With PBEsol, we obtain for tetragonal LaSc2Ni (P4/mmm) a density of electronic states g(E) within roughly 0.2 eV on either side of the Fermi level of 1.100 states/eV per atom, a mean magnitude of the group velocity on the Fermi surface of 3.118 10⁵ m/s, a Hill shear modulus of 30.76 GPa, a Young's modulus (Voigt–Reuss–Hill average) of 78.69 GPa, a second-order elastic constant C11 of 117.3 GPa and a second-order elastic constant C12 of 38.95 GPa.